Pd9PtAl2 intermetallic (space group #123) by r2SCAN -> interband ε_2 at 0.5 eV 122, interband ε_2 at 0.75 eV 76, interband ε_2 at 1 eV 57, interband ε_2 at 1.25 eV 43, interband ε_2 at 1.5 eV 32, interband ε_2 at 2 eV 18
rubidium cadmium indium chloride (Rb2Cd2InCl7) (space group #139) by r2SCAN+rVV10 -> volume per atom 29.1 A^3/atom
C22H27Cl2NPb (space group C2) by r2SCAN+rVV10 -> principal EFG component V_zz at the Cl site 8.38 ×10²¹ V/m², η of the EFG at Cl 0.15, Cl quadrupolar coupling constant C_Q (absolute value) 16.6 MHz, position of the highest-frequency peak in the chlorine NQR spectrum 8.31 MHz
lithium thallium bromide (Li2Tl3Br5) (space group #71) by r2SCAN+rVV10 -> hole eff. mass (b direction) 0.46 m_e, effective mass of holes in the a direction 0.63 m_e, hole effective mass along [001] 18 m_e
LaAcO2Se (space group I4mm) by r2SCAN -> calculated smallest direct band-gap energy E_g,dir 3.16 eV, calculated E_g^SOC 2.87 eV
Ni9Zn2Al intermetallic (space group #123) by r2SCAN -> L* (CIELAB colour) 85, colour parameter a* -1, color parameter b* 4, metric chroma C*_ab 4
CsAg3Ca4F12 (space group Im-3) by r2SCAN + spin-orbit coupling -> r²SCAN energy gap with spin-orbit interaction 2.91 eV
CrB-type PrGa by r2SCAN -> N_5d(E_F) of Pr in states/(eV·Pr atom) 1.08, N_4s(E_F) of Ga in states/(eV·Ga atom) 0.011, N_4p(E_F) of Ga in states/(eV·Ga atom) 0.46
potassium manganese oxide (K3MnO3) (space group #14) by r2SCAN+U -> electron DOS mass m_de 1.6 m_e, N_c at 300 K 5.3e+19 per cm³, splitting between the lowest CB and the next like-spin CB 0.02 eV, hole effective mass 23 m_e, density-of-states mass m_d* for holes 14 m_e, valence-band effective DOS at 300 K 1.4e+21 per cm³
CsY(BH4)4 (space group #88) by r2SCAN -> ρ_calc 1.75 g/cm^3
francium ruthenium oxide (Fr4RuO4) (space group #87) by HSE06 -> calculated smallest direct band-gap energy E_g,dir 2.10 eV
Sc5Mg4Hf (space group P4/mmm) by r2SCAN -> average volume of scandium atoms by Bader partitioning 18.2 Å³, average volume of magnesium atoms by Bader partitioning 27.0 Å³, average volume of hafnium atoms by Bader partitioning 35.3 Å³
Y5PtBi2 intermetallic (space group #62) by r2SCAN+rVV10 -> average volume of yttrium atoms by Bader partitioning 19.2 Å³, average volume of platinum atoms by Bader partitioning 41.1 Å³, average volume of bismuth atoms by Bader partitioning 43.5 Å³
SrLaAg2 intermetallic (space group #123) by r2SCAN -> N_4d(E_F) of Sr in states/(eV·Sr atom) 0.72, N_5d(E_F) of La in states/(eV·La atom) 1.22, N_4f(E_F) of La in states/(eV·La atom) 0.14, N_4d(E_F) of Ag in states/(eV·Ag atom) 0.059
Mn(SO4)(OH)·2H2O (space group #14) by r2SCAN+U+rVV10 -> shortest H–O bond length 0.98 Å, shortest S–O bond length 1.46 Å, shortest Mn–O bond length 1.91 Å
Co2In2Ga intermetallic (space group #71) by r2SCAN -> first-neighbor distance r(Co–Co) 2.37 Å, shortest Co–Ga bond length 2.38 Å, shortest Co–In bond length 2.78 Å